formula & symmetry & theory & volume per atom [A^3/atom] \\
\hline
Mg2BN2F & Imm2 & r²SCAN & 13.2 \\